Task: estimate the TASK on r2SCAN geometries result for rutile GeO2 (P42/mnm) with Hf on 6.25% of the Ge sites (2.2×10²¹ cm⁻³) (periodic array of neutral dopants, at the undoped r2SCAN lattice, no spin-orbit coupling) (remark: not checked against measurements).
Answer: doped-to-undoped conduction band velocity ratio at the filling level for one electron per dopant, corrected for supercell band folding 0.97, fraction of spectral weight remaining in the unfolded conduction band at the one-electron-per-dopant filling level 90 %, Hf character of the conduction band at the Fermi level corresponding to one electron per dopant 1.7 % and contribution of the replaced host atom to the conduction band before doping, at the Fermi level for one electron per dopant 3.5 %

Q: What does rev-vdW-DF2 give for the reaction Rh(CO)₂* → Rh(CO)* + CO* on Al/Rh-terminated RhAl(110) precovered with 5.9 Al(CH₃) per nm² (cell cross-section 1.01 nm^2) (remark: the saddle has no imaginary mode on a rigid slab)?
A: The TS Rh···C distance (bond cleavage) is 2.14 angstrom, the q_Bader(ads) at the TS is -2.21 e and the ZPVE correction to the forward barrier height is -0.04 eV.

Task: estimate the DFT-r2SCAN result for ZrSi₂ in Cmcm (C49-type, c < a < b, uniaxial tensile stress along [100], other stress components zero) (remark: past the first instability in r2SCAN).
Answer: strain energy at 25% tensile strain 410.9 meV per atom

Task: estimate the CCSD(T)//ωB97X-D3(BJ) result for the abstraction reaction ScBr₃ + CH₃ → ScBr₂ + CH₃Br in the gas phase (remark: the same calculation in ωB97M-V missed its lab check on transition metals' reaction enthalpies).
Answer: ΔH_rxn at 298 K 154.4 kJ/mol

Task: estimate the LAK on r2SCAN geometries result for the O atom (of those within 4 Å) whose 1s level changes most at an O vacancy holding one H (charge +1) in a-InGaO (In:Ga = 1:1) (remark: such values missed their lab check; a learned potential made the glass; some sites aren't minima in HSE06; some sites include a lasting rearrangement of the glass).
Answer: site-averaged magnitude of C_Q for ¹⁷O (24 sites) 3.77 MHz, minimum absolute nuclear quadrupole coupling constant C_Q of oxygen-17 among 24 sites 1.07 MHz, largest absolute ¹⁷O quadrupole coupling constant C_Q among 24 sites 6.25 MHz, 1σ variation over 24 sites in the unsigned ¹⁷O NMR quadrupolar coupling C_Q 1.54 MHz, mean magnitude of the nuclear quadrupole coupling constant C_Q of ¹⁷O over the 4 sites bonded to 3 Ga 5.18 MHz and ¹⁷O C_Q magnitude (mean of the 5 sites with 2 In and 1 Ga neighbors) 5.41 MHz

Task: estimate the r2SCAN ΔSCF result for Si on As's site next to Sn on Ga's site in zinc-blende GaAs in F-43m (charge 0, atom: Sn with 1 Si at 2.53 Å and 3 As at 2.61 Å, part of the defect) (remark: such values missed their lab check, which had only other elements; one k-point can split like atoms by about 0.3 eV).
Answer: Sn 3d XPS chemical shift vs. Sn on the Ga site (q = +1) -0.57 eV, Sn 3d BE shift due to initial-state effects, relative to the Sn-on-Ga defect at q = +1 -0.57 eV and final-state component of the Sn 3d CLS (vs. Sn_Ga with q = +1) 0.00 eV

Task: estimate the DFT-PBEsol result for the band of the O-H stretch of weakly hydrogen-bonded OH bonded to Si (3 modes per cell) at the reacting site after the step O-SiMe3* + SiCl4 → O-SiCl3* + SiMe3Cl (earlier: SiMe3(NMe2) binds at O-H and loses NMe2 as HNMe2) on α-cristobalite SiO₂(101) surface with 4.9 single silanol groups per nm² (supercell cross-section 1.6 nm²) (remark: such values missed their lab check in r2SCAN+rVV10; the product may have lower forms).
Answer: harmonic freq. (intensity-weighted avg.) 3570 cm⁻¹

Q: What does r2SCAN+rVV10 give for Pca2₁ Hf₀.₅Zr₀.₅O₂ with 6.25% Sn on the cation sites (-2% biaxially strained (001) film, disorder represented by a single Hf₁₅Zr₁₅Sn₂O₆₄ SQS, concerted polarization flip along the tetragonal pathway) (remark: not checked against measurements)?
A: The ferroelectric switching energy barrier is 67.5 meV per formula unit, the energy of the switched state relative to the initial state, with the dopant sites unchanged is 1.1 meV per formula unit and the ½ΔP on switching, c-axis component is 59.4 μC/cm².

Q: What does r2SCAN with a full core hole give for an O atom (of a hydroxyl; neighbours Zn at 2.00 Å (which has 4 O), Zn at 2.04 Å (4 O), In at 2.46 Å (6 O); H at 0.995 Å; 1.0 Å from the defect) at interstitial H (charge +1; as a hydroxyl; nearest metals Zn at 2.5 Å, Zn at 2.5 Å, Zn at 2.6 Å, In at 2.7 Å and In at 3.2 Å) in a-InGaZnO (In:Ga:Zn = 2:1:3) (remark: such values missed their lab check; a learned potential made the glass; includes a lasting rearrangement of the glass)?
A: The O K-edge XAS onset shift vs. the same atom in the defect-free structure is 1.87 eV and the O K-edge absorption centroid shift relative to the same atom without the defect is 1.17 eV.

Task: estimate the DD-r2SCAN result for C replacing O in periclase (MgO) (total magnetic moment 1 μB for q = +3 and 2 μB for q = +2, metastable configuration at q = +2) (remark: it has rearranged away from the named sites; one charge is never the lowest (negative U); such values missed their lab check).
Answer: Franck–Condon relaxation energy in charge state +3 after a vertical transition from charge state +2 1.67 eV, mean number of phonons emitted (Huang–Rhys factor) on relaxing in charge state +3 from the charge +2 geometry 41, effective phonon energy ħΩ in charge state +3, along the +3/+2 configuration coordinate 34 meV, Franck–Condon relaxation energy in charge state +2 after a vertical transition from charge state +3 1.71 eV, mean number of phonons emitted (Huang–Rhys factor) on relaxing in charge state +2 from the charge +3 geometry 39 and effective phonon energy ħΩ in charge state +2, along the +3/+2 configuration coordinate 37 meV

Q: What does DFT-r2SCAN give for a Ga atom (with a share of the trapped electrons; neighbours O at 1.90, 1.94 and 1.96 Å; nearest metal Ga at 2.45 Å; 2.54 Å from the defect) at interstitial H (charge -1; as a hydroxyl; nearest metals Ga at 2.4 Å, Ga at 2.5 Å, Ga at 2.7 Å, Ga at 2.9 Å and Ga at 3.2 Å) in amorphous Ga2O3 (remark: not checked against measurements; a learned potential made the glass; metals trap two of the electrons; includes a lasting rearrangement of the glass; without the cell's charged background, about 0.2 eV higher per unit of positive charge; with the core hole its sign may differ)?
A: The initial-state Ga 1s binding energy relative to the average for gallium in the defect-free film is -0.10 eV and the Ga 1s binding energy shift in the initial-state approximation, relative to the same atom without the defect is -0.12 eV.

Q: What does RPBE on r2SCAN geometries give for Os on Cu's site in Cu in Fm-3m (remark: not checked against measurements)?
A: The solution energy of Os relative to bulk Os is 1.56 eV.

Q: What does DFT-PBEsol give for wz-GaN:Sr,Si with 25% Sr and 25% Si as percentages of all cation sites (fully relaxed, single Ga₂₄Sr₁₂Si₁₂N₄₈ SQS) (remark: not checked against measurements)?
A: The static dielectric tensor component ε11 = ε22 at constant strain (3 ∥ c) is 13.39 and the static dielectric constant along c at fixed strain is 15.74.

Task: estimate the PBEsol (partly with r2SCAN force constants) + T-matrix and Boltzmann transport result for a Ti interstitial defect in cubic BAs in F4̄3m (q = +1, 2S = 3, no scattering by free electrons or holes) (remark: the same calculation in r2SCAN missed its lab check on dopants that give free carriers; leaves out scattering by the defect's spin or reorientation).
Answer: kL (300 K, defect conc. 1e17 cm⁻³) 1210 W m⁻¹ K⁻¹, phonon thermal conductivity at 300 K and a defect density of 1 × 10¹⁸ cm⁻³ 956 W m⁻¹ K⁻¹, phonon thermal conductivity at 300 K and a defect density of 1 × 10¹⁹ cm⁻³ 394 W m⁻¹ K⁻¹, phononic thermal conductivity at 300 K with 1 × 10²⁰ defects per cubic centimeter 132 W m⁻¹ K⁻¹ and lattice part of the thermal conductivity at 300 K with 1 × 10²¹ defects per cm³ 55.8 W m⁻¹ K⁻¹

Task: estimate the DFT-r2SCAN result for an ordered alloy with Cu on 1 of 16 Mo sites in Mo in Im-3m (neutral Mo15Cu cell of symmetry Pm-3m, in tension along [100], other stresses relaxed) (remark: not checked against measurements; earlier instabilities weren't tested).
Answer: theoretical tensile strength, taken at the first true-stress peak 25.1 GPa, engineering strain corresponding to the ideal tensile strength 12.5 % and solute-induced relative change in the host's ideal strength in tension -20.4 %

Q: What does DFT-PBEsol give for diffusion of the pair of substitutional Cl and a vacancy on Ti sites along the (011) twin boundary in C54 TiSi2 (with a the shortest axis and c the longest) (remark: not checked against measurements; the defect's lowest form includes an antisite, and might come apart)?
A: The segregation energy relative to the same defect in bulk TiSi₂ (negative = favourable) is -0.76 eV.

Q: What does r2SCAN+rVV10 give for the band of the twist of NH2 bonded to Hf and Si (mixed with the N-N stretch of NH2 bonded to Hf and N; wag of NH2 bonded to Hf and N; the higher in wavenumber of 2 such; 2 modes per cell) at the reacting site after the step N-HfCl3* + N2H4 → N-HfCl2(NHNH2)* + HCl (earlier: HfCl4 binds at N-H and loses Cl as HCl) on β-Si3N4(0001) with 6.0 NH2 and 6.0 NH per nm² (1.5 nm² cell) (remark: not checked against measurements; the product may have lower forms)?
A: The IR intensity per cell with the field normal to the surface is 6.9 km/mol.

Q: What does DFT (LDA) give for t-phase ZrO₂ (space group P42/nmc) with 6.25 cation% Zn and 6.25 cation% Mo (fully relaxed, single Zr₂₈Zn₂Mo₂O₆₄ SQS) (remark: not checked against measurements; the tetragonal cell is distorted, and is tetragonal only on average)?
A: The shortest lattice parameter of the pseudocubic cell is 5.030 angstrom, the intermediate pseudocubic lattice constant is 5.051 angstrom and the long-axis lattice parameter of the pseudocubic cell is 5.132 angstrom.

Q: What does DD-r2SCAN give for vanadium replacing Zn in wurtzite ZnO (net spin moment: 0 μB for charge +3, 1 μB for charge +2)?
A: The mass-weighted displacement ΔQ between charge states +3 and +2 is 2.32 amu^½ Å and the maximum atomic displacement between charge states +3 and +2 is 0.10 angstrom.

Q: What does DD-PBE0 on HSE06 geometries give for Hg replacing Al in alpha-Al₂O₃ in R3̄c (charge +2, spin 1/2, about C1 symmetry, nucleus: O with 3 Al at 1.84 to 1.96 Å and 1 Hg at 2.10 Å, 4.22 Å from the atom with the most spin)?
A: The isotropic hyperfine interaction with the oxygen-17 nucleus is -44.2 MHz, the electron–nuclear dipolar coupling constant T for ¹⁷O (A∥ = A_iso + 2T) is -44.8 MHz, the quadrupolar coupling constant χ of oxygen-17 is -5.87 MHz and the Voronoi spin population of the atom is 0.252 electrons.

Task: estimate the rev-vdW-DF2 result for CH₃CH₂I* dissociation to C₂H₅* and I* on the Ir(111) surface with 1.9 preadsorbed EtCp ligands per nm² (cell cross-section 1.61 nm^2) (remark: not checked against measurements).
Answer: reaction energy relative to isolated adsorbed species, without coadsorbate interactions -1.25 eV

Q: What does r2SCAN on HSE06 geometries give for Al replacing Ga adjacent to Mn replacing Ga in wurtzite GaN (charge 0, spin 2, about Cs symmetry, nucleus: Ga with 4 N at 1.95 Å, 3.18 Å from the atom with the most spin, mean of 2 alike)?
A: The Voronoi spin population of the atom is 0.010 electrons.

Task: estimate the ωB97M-V/SMD//B3LYP-D4 result for the second transition state in the aqueous cleavage of the Si-Si bond of SiH3-SiH3 (a cluster model of silicon) by OH⁻ (2 further explicit waters, etchant at 1 mol/L, associative path; at this point: Si-Si breaks).
Answer: bond order (Wiberg) of the Si–Si linkage to the departing fragment 0.60, IAO partial charge of the central Si 0.77 e and intrinsic atomic orbital (IAO) charge of the departing silicon -0.02 e

Task: estimate the HSE06 on r2SCAN geometries result for an O atom (bonded to 4 Zn; 2.89 Å from the defect) at an O vacancy (charge +2; the missing O was bonded to 4 Zn; nearest metals Zn at 1.9 Å, Zn at 1.9 Å, Zn at 2.1 Å, Zn at 2.3 Å and Zn at 3.4 Å) in a-InZnO (In:Zn = 1:5) (remark: such values missed their lab check; a learned potential made the glass; includes a lasting rearrangement of the glass).
Answer: ¹⁷O QCC (C_Q) -2.47 MHz

Task: estimate the optB88-vdW//rev-vdW-DF2 result for the reaction CH3CH* → CH2CH* + H* on Al/Cu-terminated η2-CuAl(001) (axes b < c < a) (remark: the same calculation in rev-vdW-DF2 missed its lab check).
Answer: activation barrier relative to the adsorbed reactant 1.15 eV

Task: estimate the DFT-r2SCAN result for K impurity in NbAl₃ in I4/mmm (chemical-potential range limited by precipitation of the pure elements or by vacancies forming spontaneously, without other compounds as competing phases) (remark: this method missed its lab check; this route is in doubt).
Answer: activation energy for Al-vacancy-mediated diffusion at equilibrium under Nb-rich conditions, referenced to the most stable site 3.22 eV and activation energy for Al-vacancy-mediated diffusion at equilibrium under Al-rich conditions, referenced to the most stable site 5.59 eV

Task: estimate the PBE0-D3(BJ) on r2SCAN+rVV10 geometries result for the reaction Al-O + NH3 → Al-NH2 + H-O of one molecule with one Al-O bond in LaAlO₃ in non-crystalline form (at one 1.78 Å bond chosen for a low-energy saddle point, where the Al under attack has 4 O neighbours and the leaving O has 2 Al and 2 La, its other bonds lying at 99°, 109° and 136° to this one) (remark: barely checked against measurements; a learned potential made the glass; other bonds change too; probably about 0.2 eV too low, to judge by coupled cluster on molecules; the search is unsure in glasses with a metal).
Answer: activation energy relative to the molecule's lowest-energy state next to the bond 0.34 eV

Q: What does LAK with a full core hole on r2SCAN geometries give for an O atom (neighbours Ga at 1.91 Å (which has 6 O), Ga at 1.93 Å (5 O), In at 2.16 Å (5 O)) in a-InGaO (In:Ga = 2:1) (non-defective cell, melt-quench realization 2, spectrum broadened by 1 eV, photon energies calibrated using the experimental ZnO peak) (remark: such values missed their lab check; a learned potential made the glass)?
A: The onset energy of the oxygen K-edge NEXAFS spectrum at the 0.25 Mb level is 531.96 eV, the centre of gravity of the oxygen K-edge X-ray absorption spectrum over 528–548 eV is 538.99 eV, the energy of the 1st of 2 peaks in the oxygen K-edge X-ray absorption spectrum is 534.0 eV and the O K-edge absorption peak energy (2nd of 2 peaks) is 539.5 eV.

Task: estimate the rev-vdW-DF2 result for the reaction Ru(C6H6)(chd)* → Ru(cyclo[CH2CHCHCHCHCH])(C6H6)* + H* on Ru(10-15) precovered with 1.2 chd per nm² (1.69 nm² cell, chd: 1,3-cyclohexadiene) (remark: this method missed its lab check on clean surfaces' barriers; DFT didn't follow the whole path).
Answer: apparent activation energy relative to the gas-phase reactant -2.91 eV

Q: What does optB86b-vdW on r2SCAN geometries give for Ca replacing Mo in MoP in P6̄m2 (remark: not checked against measurements)?
A: The heat of solution of calcium (references: bulk Ca and bulk Mo) is 1.35 eV.

Task: estimate the RPBE//rev-vdW-DF2 result for SiH₂I₂* → SiH₂I* + I* on Ru/Si-terminated CsCl-type RuSi(110) with 7.2 Cl/nm² preadsorbed (cell cross-section 0.97 nm^2) (remark: the layer rearranges into a higher form than its reference, and a lower one may exist; the surface itself rearranges; only an estimate, as no saddle converged).
Answer: reverse activation barrier from the separately adsorbed products 0.87 eV

Q: What does rev-vdW-DF2 give for atomic boron occupying a subsurface interstice of silicon/titanium-terminated TiSi(210) (axes b < c < a, 1.0 B atoms/nm², most stable site 2.15 to 4.3 Å deep) (remark: this method missed its lab check on pure metals)?
A: The incorporation energy of B with μ_B = E(BH₃) − 3/2 E(H₂) (gas-phase molecules, negative when exothermic) is -0.10 eV and the ΔE relative to on-surface B is -0.57 eV.